Simulation summary

Calculations on a neutral Ca self-interstitial (Ca_i) in BaCaGa (P4/nmm) (24-atom cell) with PBEsol yield a DOS within ~0.4 eV of EF of 1.005 states/eV per atom.

Calculations on Ni3AuSb8 (R-3) with BEEF-vdW yield a DOS within ~0.4 eV of EF of 0.398 states/eV per atom.

Calculations on a neutral W-site vacancy (V_W) (site 3 of 4) in TaW4MoN6 (P3m1) (48-atom cell) with r2SCAN yield a DOS within ~0.4 eV of EF of 0.562 states/eV per atom.

With r²SCAN+rVV10, we obtain for P on the C site (P_C) (site 1 of 5) in WSi4C5 (R3m) (20% P) (remark: doubtful: the average over energy may be far from the value at the Fermi level itself, and can even change the other way) a DOS within ~0.4 eV of EF of 0.174 states/eV per atom.

With PBEsol, we obtain for TaFeCo4 (F-43m) a DOS within ~0.4 eV of EF of 1.277 states/eV per atom, a spin polarization near the Fermi level of -53.27 % and a highest spin magnetic moment among all atomic sites of 2.597 μB.

With r2SCAN, we obtain for a neutral W-on-Nb antisite in Nb2W3Mo2 (R-3m) (28-atom cell) a DOS within ~0.4 eV of EF of 0.426 states/eV per atom.

Calculations on Co on the Ru site (Co_Ru) in Ti4RuNi3 (P4/mmm) (1 in 4) with r2SCAN yield a DOS within ~0.4 eV of EF of 1.160 states/eV per atom.

With HSE06, we obtain for CaCu6As2 (P4/mmm) a DOS within ~0.4 eV of EF of 0.246 states/eV per atom.

With PBEsol, we obtain for Ir on the Pt site (Ir_Pt) in B20 PtAl (1 in 16) a DOS within ~0.4 eV of EF of 0.289 states/eV per atom.

With r²SCAN+D3(BJ), we obtain for vanadium on the Hf site (site 5 of 5) in ordered HfSe1.4Te0.6 (P3m1) (1 in 15) a DOS within ~0.4 eV of EF of 0.199 states/eV per atom, a spin polarization near the Fermi level of 28.37 %, a net spin magnetization integrated over the cell of 1.75 μB and a highest spin magnetic moment among all atomic sites of 1.956 μB.

Calculations on Ba2YHfO6 (Fm-3m) with rVV10 yield a DOS within ~0.4 eV of EF of 0.809 states/eV per atom.

Calculations on Pd substituting for Ni (next to 6 Pt and 3 Y) in YPtNi (P31m) (1 in 9) with HSE03 yield a DOS within ~0.4 eV of EF of 0.433 states/eV per atom.

Calculations on La4Ni3CO7 (Immm) (far pair) with r2SCAN yield a DOS within ~0.4 eV of EF of 0.226 states/eV per atom, a spin polarization near the Fermi level of -1.94 %, a highest spin magnetic moment among all atomic sites of 0.683 μB and a pair association energy (negative favors association) of 0.875 eV.

With HSE03, we obtain for a neutral Mg-on-Pt antisite (site 4 of 5) in Mg4Pt5Sn6 (Cm) (45-atom cell) a DOS within ~0.4 eV of EF of 0.339 states/eV per atom.

Calculations on Sb on the Mo site (Sb_Mo) (site 3 of 3) in TiMo3S5Se3 (Cm) (1 in 6) with HSE06+D3(BJ) yield a DOS within ~0.4 eV of EF of 0.187 states/eV per atom.

With vdW-DF-cx, we obtain for CdScBi (P4/nmm) a DOS within ~0.4 eV of EF of 0.521 states/eV per atom.

With PBEsol, we obtain for BaSc2S3 (P-3m1) a DOS within ~0.4 eV of EF of 0.434 states/eV per atom.

With mBEEF, we obtain for W3PN2 (P-62c) a DOS within ~0.4 eV of EF of 0.466 states/eV per atom.

With HSE06, we obtain for neutral antisite Pt on the Mg sublattice (Pt_Mg) in MgPt2In (I4/mmm) (32-atom cell) a DOS within ~0.4 eV of EF of 0.212 states/eV per atom.

With HSE06, we obtain for Ni on the Cu site (Ni_Cu) (14-fold site) in WRuCu2Al6 (C2) (1 in 6) a DOS within ~0.4 eV of EF of 0.349 states/eV per atom.

Calculations on Sn substituting for Ga in LaZrNi4Ga2 (P-6m2) (1 in 8) with HSE06 yield a DOS within ~0.4 eV of EF of 0.521 states/eV per atom.

With HSE06, we obtain for Sr on the Ba site (Sr_Ba) in Ba4Zn4N (I4/mmm) (1 in 16) a DOS within ~0.4 eV of EF of 0.621 states/eV per atom.

With MS1, we obtain for Sb on the Y site (Sb_Y) in AlB2-type yttrium diboride (P6/mmm) (1 in 18) a DOS within ~0.4 eV of EF of 0.271 states/eV per atom.

Calculations on a neutral Y-on-Ga antisite in CaYPd4Ga2 (P-6m2) (32-atom cell) with LAK yield a DOS within ~0.4 eV of EF of 0.475 states/eV per atom.

Calculations on ordered PdGa0.25Al0.75 (R3) with PBEsol yield a DOS within ~0.4 eV of EF of 0.271 states/eV per atom.

Calculations on L12 Ni3In with HSE06 yield a DOS within ~0.4 eV of EF of 0.311 states/eV per atom, a spin polarization near the Fermi level of -12.79 % and a highest spin magnetic moment among all atomic sites of 0.577 μB.

With PBEsol, we obtain for Ni3W (Pm-3m) a DOS within ~0.4 eV of EF of 1.483 states/eV per atom, a spin polarization near the Fermi level of 20.29 %, a highest spin magnetic moment among all atomic sites of 0.603 μB, a magnetocrystalline anisotropy K per atom (K > 0 for an easy axis) of 0.000 meV/atom, a uniaxial magnetocrystalline anisotropy constant Ku (positive for easy axis) of 0.000 MJ/m³ and an orbital contribution to the magnetic moment of the most magnetic element of -0.097 μB.

With HISS, we obtain for FeNiAl2 (P4/mmm) a DOS within ~0.4 eV of EF of 0.226 states/eV per atom.

With WC, we obtain for a neutral Ti vacancy (site 1 of 2) in Ti4AlSiC2 (P-6m2) (32-atom cell) a DOS within ~0.4 eV of EF of 0.437 states/eV per atom.

With r2SCAN, we obtain for Ni7Al3 (C2/m) a DOS within ~0.4 eV of EF of 0.749 states/eV per atom.

Calculations on NbMo5W (Pm) with optB88-vdW yield a DOS within ~0.4 eV of EF of 0.568 states/eV per atom.

Calculations on Zn on the Pd site (Zn_Pd) (next to 3 Au, 5 Mg and 4 Pd) in Mg4Pd5Au4 (P-1) (1 in 10) with r2SCAN yield a DOS within ~0.4 eV of EF of 0.311 states/eV per atom.